single S atom on freestanding graphene with a pore formed by removing one C₆ ring and replacing the 6 edge atoms with O
functional: RPBE-D3(0) on r2SCAN+rVV10 geometries
remark: barely checked against measurements
atomic binding energy at the strongest binding site (free-atom reference, exothermic positive): 1.71 eV

hydroxylated monoclinic ZrO₂ (1̄11) surface with a bridging OH density of 4.5 nm⁻², reaction C4H12NOSi* + H2 → C4H13NOSi + H* at a full inhibitor layer of bis(dimethylamino)dimethylsilane (bound by SiMe2(NMe2)2 + H* → SiC4H12N* + C2H7N; 2.3 per nm²), 1.33 nm² supercell
functional: ωB97M-V//r2SCAN+rVV10
remark: r2SCAN+rVV10 missed its lab check on layers' densities and losses
ΔEr for forming the adsorbed products from the non-interacting reactants: 1.50 eV

electron-induced dipolar dissociation of gaseous YO(OH) into YO⁺ and OH⁻
functional: ωB97M-V//ωB97X-D3(BJ)
remark: not checked against measurements
thermodynamic threshold energy at 0 K: 8.95 eV

reaction Rh(hfac)(CO)2* + O* → Rh(CF3C(O)CC(CF3)O)(CO)2* + OH* on Rh(211), hfac: hexafluoroacetylacetonate
functional: optB88-vdW//rev-vdW-DF2
remark: the same calculation in rev-vdW-DF2 missed its lab check
barrier height from the separately adsorbed reactants: 2.15 eV